Calculated properties

Within DFT-HSE06, H interstitial near the amorphous HfO2/amorphous InGaZnO4 interface (0.3 Å deep in the amorphous HfO2 measured from interface #1, number of bonds: 1 to O for charge +1 e, 1 to In and 1 to Zn for charge -1 e) (remark: one site in one model; one charge is only metastable; its depth differs with its charge; this method missed its lab check) is found to have a defect level (+1/-1) above EV of a-InGaZnO4 of 3.60 eV, a depth of the (+1/-1) defect level below the conduction band edge of amorphous InGaZnO4 of -0.98 eV, a defect level (+1/-1) above EV of a-HfO2 of 3.33 eV and a depth of the (+1/-1) defect level below the conduction band edge of amorphous HfO2 of 2.22 eV.

Within DFT-HSE06, the V_C–H_i pair in 3C-SiC (3C, q = 0, S = 1/2, approx. C2v) is found to have a total carbon spin population of 0.26 electrons, a total hydrogen spin population of 0.16 electrons and a total silicon spin population of 0.58 electrons.

the gas-phase reaction InH2(NEtMe) → InH + HNEtMe was studied in r2SCAN-D4//PBE0-D3(BJ) (remark: not checked against measurements), where its ΔH^‡(298 K), single step equals 170.9 kJ mol⁻¹.

the gas-phase ion-pair formation e⁻ + ZrCl2Br2 → ZrCl2Br⁺ + Br⁻ + e⁻ was studied in PBE0-D3(BJ)//ωB97X-D3(BJ) (remark: not checked against measurements), where its reaction threshold energy from thermochemistry at 0 K equals 8.69 eV.

Within r2SCAN ΔSCF on r2SCAN+rVV10 geometries, an N atom (in a molecule with no bond to the surface; bonded to H and 3 C; donating an H bond to O) of intact adsorbed NMe3 on TiN(111), with a full layer of O in the places of the next N, and H on one O in three (coverage 1.08 per nm²) (remark: not checked against measurements; an idealized termination; the hole is probably overscreened in this small cell; a charge-transfer final state, so the main line may lie higher) is found to have a core-level N 1s binding-energy shift (relative to N bonded to 3 C in gaseous NMe3, after adding the adsorbate-free surface's work function) of 1.47 eV and a final-state (screening) part of the N 1s shift (relative to N bonded to 3 C in gaseous NMe3, after adding the adsorbate-free surface's work function) of -1.59 eV.

Within PBE0-D3(BJ)//ωB97X-D3(BJ), the gas-phase dissociative electron attachment e⁻ + NbOF2 → NbF2 + O⁻ (remark: not checked against measurements) is found to have a reaction threshold energy from thermochemistry at 0 K of 5.66 eV.

The mean spectrum of 8 random O atoms in a-InGaZnO (In:Ga:Zn = 4:2:3) (quenched, defect-free, sample ID 2, 1 eV broadening applied, energy calibrant: measured ZnO peak) was studied in r2SCAN with a full core hole (remark: not checked against measurements; a learned potential made the glass), where its O K-edge peak absorption cross section (single peak) equals 0.81 Mb.

Within LAK on r2SCAN geometries, a Zn atom (bonded to 4 O; 3.90 Å from the defect) at interstitial H (charge +1; as a hydroxyl; nearest metals Ga at 2.5 Å, Zn at 2.5 Å, Ga at 2.7 Å, Ga at 3.4 Å and In at 3.4 Å) in amorphous InGaZnO4 generated with a cooling rate of 270 K/ps (remark: such values missed their lab check; a learned potential made the glass) is found to have a ⁶⁷Zn quadrupole coupling C_Q (eQV_zz/h) of -31.6 MHz.

Within r2SCAN+rVV10, the reaction Si-O + HCl → Si-Cl + H-O of one molecule with one Si-O bond in amorphous Si2N2O network (attack on Si bonded to 3 O and 1 N, cleaving one 1.63 Å bond to O that bridges 2 Si at 122°, site chosen for low TS energy) (remark: barely checked against measurements; a learned potential made the glass; probably about 0.2 eV too low, to judge by coupled cluster on molecules; the attacked bond doesn't fully break) is found to have a ΔE‡ (relative to the separated gas molecule and glass) of 0.80 eV and an activation energy relative to the molecule's lowest-energy state next to the bond of 0.86 eV.

Within DFT-HSE06, an Y_Al center in α-Al2O3 (charge +1, spin 1/2, about C1 symmetry, nucleus: O with 4 Al at 1.84 to 1.98 Å, 2.71 Å from the atom with the most spin) is found to have a p-orbital spin population in the atom's PAW sphere of 0.025 electrons.

gaseous W(NtBu) (name: (tert-butylimido)tungsten) was studied in binary-encounter-Bethe (BEB) theory on Hartree-Fock orbitals with an ωB97M-V threshold (remark: not checked against measurements; Hartree-Fock's electronic state may differ from DFT's), where its peak electron-impact TICS equals 17.7 Å² and its electron energy at the peak of the ionisation cross section equals 70 eV.

Within DFT-HSE06, a V_Ti center in rutile TiO2 (space group P42/mnm, tetragonal) (charge -1, spin 1/2, about C1 symmetry, nucleus: O with 3 Ti at 1.89 to 2.03 Å, 2.46 Å from the atom with the most spin) (remark: this charge is never the stable one; the state is in doubt) is found to have a ¹⁷O A-tensor eigenvalue of smallest magnitude of -5.24 MHz, a principal component of A(¹⁷O) with the second-largest magnitude of -5.39 MHz, a ¹⁷O HFC principal value Aii (greatest in magnitude) of -21.3 MHz and a core-polarisation term of the isotropic ¹⁷O HFCC of 4.22 MHz.

Within DFT-r2SCAN, Al migration by the interstitial mechanism in beta-Ga2O3 (space group C2/m) (path: the lowest for long-range travel along one line, charge +3) (remark: a rival form or path lies close; it may have changed its form; not checked against measurements) is found to have a migration barrier Em (ε_biaxial = -2%, (001) plane) of 0.972 eV.

gaseous PdOCl (name: chlorooxopalladium) was studied in ωB97M-V//ωB97X-D3(BJ), where its multiplicity of the most stable spin state equals 4.

HCOOH* → HCOO* + H* on Mo(110) precovered with 7.1 F/nm² (A = 1.12 nm²) was studied in r2SCAN+rVV10//rev-vdW-DF2 (remark: the same calculation in rev-vdW-DF2 missed its lab check on clean surfaces' barriers; the layer rearranges into a higher form than its reference, and a lower one may exist; any barrier to entering the layer is left out; further bonds break past the saddle), where its ETS − E(gas-phase reactant) equals -1.21 eV.

Within r2SCAN+rVV10 on rescaled PBEsol geometries, the (3 3 -1) surface of NiAl (space group Pm-3m) (unreconstructed, vicinal to (110), second lowest-energy edge termination in PBEsol at midway chemical potentials, whose least coordinated atom is Ni with 7 neighbours, with 0.5 fewer Al atoms per period than the crystal and its terraces would have) (remark: not checked against measurements) is found to have a γ_surf (chemical potentials midway between the pure elements' limits) of 2.4 J m⁻².